First-principles data

PET-MAD-S 1.6 (machine-learned potential) predicts that Ag2S (space group P43212) has an E_f of -0.1 eV/atom. Experimentally, Ag2S (α orthorhombic, P21/c) has a formation enthalpy of -32.59 kJ/mol (298.15 K).
rVV10 predicts that the (010) facet of AsGaIn₂Sb₂ (space group No. 44) (film thickness 20.2 Å) has a valence band maximum below the vacuum level of 4.6 eV.
PBEsol predicts that Zr substituting for Sc (site 1 of 2) in Y3Sc2InN6 (space group P3m1) (1 in 6) has a lattice parameter along the a axis of 3.330 Å, a lattice constant c of 16.18 Å, an average distance from the dopant site to its 6 nearest neighbors of 2.254 Å and an atomic volume change ΔΩ/Ω_0 of 0.140 %.
GFN1-xTB (tight binding) gives CGeSi₆ (space group No. 146) a cell volume per atom of 18 Å3/atom.
PBE gives the (010) facet of As₂BaNi₂ (space group No. 12) (film thickness 8.4 Å) a mean nearest-neighbor separation of 2.514 Å, an extent of the slab's atomic coordinates along the surface normal of 6.778 Å and a separation of the closest pair of atoms of 2.303 Å.
PBE predicts that N at the O position (NO) (6-fold site) in tetragonal KNbO₃ (1 in every 24 substituted) has a lattice parameter along the a axis of 4.004 Å, a lattice constant c of 4.205 Å, a d_avg (doped site to nearest atom) of 1.895 Å and an atomic volume change ΔΩ/Ω_0 of 0.101 %.
HSE06@PBE gives the (100) surface of ZnO (space group P42/mnm) (5.5 Å film) an EA of 3.7 eV. As measured, ZnO (P63mc) has an electron affinity of 4.4 eV (approximate value).
r2SCAN gives the (010) facet of Ni₃Pd₂PtSi₃ (space group No. 38) (film thickness 10.6 Å) a work function φ of 4.8 eV.